Calculated properties

Ti2SiN (R3m) was studied in GGA-PBEsol (remark: without LO-TO splitting), where its top optical phonon equals 596 cm⁻¹.

Y2VSbO8 (I-4m2) was studied in HSE, where its calculated smallest direct gap equals 5.011 eV.

ordered In0.2Al0.8N (R-3m) ((0001) plane strained biaxially by -0.8%) was studied in r²SCAN (remark: without LO-TO splitting), where its top optical phonon equals 830 cm⁻¹.

Within r²SCAN+rVV10, Ge3S2Se2Te2 (P3m1) (keeping the Sn3S2Se2Te2 lattice) is found to have a density of states within about 0.2 eV of the Fermi level of 0.401 states/eV per atom.